DFT results

Q: What does r2SCAN on HSE06 geometries give for Ca on Hf's site next to Nb on Hf's site in monoclinic HfO2 (P21/c) (charge -2, spin 1/2, about C1 symmetry, nucleus: O with 3 Hf at 2.08 to 2.28 Å and 1 Nb at 2.27 Å, 2.27 Å from the atom with the most spin)?
A: The atomic spin population (Voronoi partitioning) is 0.031 electrons.

Task: estimate the LAK with a full core hole on r2SCAN geometries result for the O atom (of those within 4 Å) whose 1s level changes most at an O vacancy (charge +2) in amorphous InGaZnO4 (cooled at 3 K/ps) (remark: such values missed their lab check; a learned potential made the glass; some sites aren't minima in HSE06; some sites include a lasting rearrangement of the glass).
Answer: O K-edge XAS onset energy averaged over the 3 sites coordinated by 3 In (at a cross section of 0.25 Mb, broadened by 1 eV, aligned to the experimental ZnO peak) 530.57 eV, mean O K-edge NEXAFS onset of the 3 sites having 1 In, 2 Ga and 1 Zn as bonded neighbours (threshold of 0.25 Mb, spectra broadened by 1 eV and calibrated to the experimental peak of ZnO) 532.20 eV, mean O K-edge NEXAFS onset of the 4 sites having 1 In, 1 Ga and 1 Zn as bonded neighbours (threshold of 0.25 Mb, spectra broadened by 1 eV and calibrated to the experimental peak of ZnO) 531.67 eV, mean O K-edge NEXAFS onset of the 4 sites having 1 In, 1 Ga and 2 Zn as bonded neighbours (threshold of 0.25 Mb, spectra broadened by 1 eV and calibrated to the experimental peak of ZnO) 531.95 eV, normalized first moment of the O K-edge absorption spectrum over 528–548 eV (1 eV broadening, calibrated to the measured ZnO peak, 38-site average) 538.45 eV and min E<sub>centroid</sub> across 38 sites for O K-edge XAS (528–548 eV, 1 eV broadening, calibrated on the measured ZnO peak) 537.76 eV